DFT results

DFT (PBEsol) predicts that a Hf2CN(110) slab in P4/nmm (slab thickness = 4.6 Å) has a γ_surf of 1.96 J/m^2.

BEEF-vdW gives the (10-10) surface of Sc3CuZn3Si2 in P-62m (22.1 Å film) (remark: doubtful: it includes the strain energy of another functional's geometry) a γ_surf of 1.62 J/m^2.

vdW-DF-cx predicts that a CaMgSb2(100) slab in Pmmn (slab thickness = 8.7 Å) (remark: doubtful: it includes the strain energy of another functional's geometry) has a γ_surf of 0.84 J/m^2.

vdW-DF gives a Rb2AgRhCl6(110) slab in Fm-3m (slab thickness = 7.0 Å) (remark: doubtful: it includes the strain energy of another functional's geometry) a γ_surf of 0.37 J/m^2.

BEEF-vdW predicts that a VGe2(11-20) slab in P6222 (slab thickness = 4.0 Å) (remark: doubtful: it includes the strain energy of another functional's geometry) has a γ_surf of 1.13 J/m^2.

EAM (force field) predicts that a L21 TiCu2Al(110) slab (slab thickness = 4.2 Å) has a γ_surf of 1.40 J/m^2.

HISS+SOC predicts that the (110) surface of TlCuZrSe3 in Cmcm (7.4 Å film) (remark: doubtful: it includes the strain energy of another functional's geometry) has a γ_surf of 0.40 J/m^2.

r2SCAN+D3(BJ) gives a SrZrSe3(010) slab in Pnma (slab thickness = 7.9 Å) (remark: doubtful: it includes the strain energy of another functional's geometry) a γ_surf of 0.73 J/m^2.

MACE-MPA-0 (machine-learned potential) gives a MgY2Te4(001) slab in C2/m (slab thickness = 13.1 Å) a γ_surf of 0.95 J/m^2.

HISS predicts that a Na5InS4(100) slab in P21/m (slab thickness = 13.4 Å) (remark: doubtful: it includes the strain energy of another functional's geometry) has a γ_surf of 0.42 J/m^2.

DFT-LDA predicts that a BaAgBi(11-20) slab in P-6m2 (slab thickness = 12.2 Å) (remark: doubtful: it includes the strain energy of another functional's geometry) has a γ_surf of 0.71 J/m^2.

DFT (PBEsol) predicts that a Ga5AlN3Sb3(010) slab in Cm (slab thickness = 11.1 Å) has a γ_surf of 0.37 J/m^2.

PET-MAD-S 1.6 (machine-learned potential) gives a Sr2BiF2(101) slab in I4/mmm (slab thickness = 3.9 Å) a γ_surf of 0.60 J/m^2.

HSE06 hybrid DFT gives a HgAs2(11-20) slab in P-3m1 (slab thickness = 5.5 Å) (remark: doubtful: it includes the strain energy of another functional's geometry) a γ_surf of 0.28 J/m^2.

HSE06 hybrid DFT predicts that the (11-20) surface of YbAl2Si2 in P-3m1 (16.5 Å film) (remark: doubtful: it includes the strain energy of another functional's geometry) has a γ_surf of 1.02 J/m^2.

mBEEF predicts that a Sc2NiAl(110) slab in P4/mmm (slab thickness = 11.3 Å) (remark: doubtful: it includes the strain energy of another functional's geometry) has a γ_surf of 1.42 J/m^2.

MACE-MPA-0 (machine-learned potential) gives a Cu2In(001) slab in Cmcm (slab thickness = 4.3 Å) a γ_surf of 0.71 J/m^2.

DFT (PBEsol) gives the (100) surface of Ni6SnSe2 in I4mm (5.5 Å film) a γ_surf of 1.39 J/m^2.

AM05 gives a Li3In2(10-11) slab in R-3m (slab thickness = 7.8 Å) a γ_surf of 0.78 J/m^2.

r2SCAN+D3(BJ)+SOC gives a HgZnS2(010) slab in Pmn21 (slab thickness = 8.0 Å) (remark: doubtful: it includes the strain energy of another functional's geometry) a γ_surf of 0.41 J/m^2.

r2SCAN meta-GGA predicts that a Ba2Sc2Sb2P(100) slab in I4/mmm (slab thickness = 4.9 Å) has a γ_surf of 0.61 J/m^2.

DFT (PBEsol) predicts that a ZnTe(110) slab (slab thickness = 17.1 Å) has a γ_surf of 0.34 J/m^2. When it is measured, the surface energy is 0.56 J/m² ((110) face, fracture energy, fracture experiments).

DFT-LDA gives a FeCoGaSi(110) slab in F-43m (slab thickness = 7.9 Å) (remark: doubtful: it includes the strain energy of another functional's geometry) a γ_surf of 1.87 J/m^2.

DFT (PBEsol) gives a MgRuCoGe(110) slab in F-43m (slab thickness = 6.3 Å) a γ_surf of 1.74 J/m^2.